Calculated properties

| crystal | space group | system | functional | result |
|---|---|---|---|---|
| Cd2Ca7BaO10 | R-3m, rhombohedral | Na incorporated on the Ca sublattice | the study of a defect (r2SCAN, against HSE06's band edges, with one trapped carrier's self-interaction removed) | defect formation energy for a midgap Fermi level, minimized over the allowed atomic chemical potentials -0.22 eV |
| BeZn2Cs2Te4 | Ibam, orthorhombic | Cu incorporated on the Zn sublattice | the study of a defect (r2SCAN, against HSE06's band edges, with one trapped carrier's self-interaction removed) | defect formation energy for a midgap Fermi level, minimized over the allowed atomic chemical potentials -0.02 eV |
| HfCu3LiTe4 | P-43m, cubic | H in an interstitial position | the study of a defect (r2SCAN, against HSE06's band edges) | defect formation energy for a midgap Fermi level, minimized over the allowed atomic chemical potentials 1.38 eV; defect formation energy of interstitial hydrogen in the +1 charge state for EF at the top of the valence band 1.12 eV |
| ZnLaCsTe3 | Cmcm, orthorhombic | Cu incorporated on the Zn sublattice | the study of a defect (r2SCAN, against HSE06's band edges, with one trapped carrier's self-interaction removed) | defect formation energy for a midgap Fermi level, minimized over the allowed atomic chemical potentials -0.11 eV |